{"formula": "La3YAl4O12", "sg": "Im-3m", "case": "at 12 GPa", "xc": "PBEsol", "minimum optical phonon frequency ω_min at the Γ point (imaginary modes negative) [cm⁻¹]": -124.4}
{"formula": "ThPd2Si2 (thorium palladium silicide)", "sg": "I4/mmm, tetragonal", "case": "+2.4% biaxial strain in the (001) plane, other dimensions held", "xc": "SevenNet-l3i5 (machine-learned potential)", "minimum optical phonon frequency ω_min at the Γ point (imaginary modes negative) [cm⁻¹]": 66.19}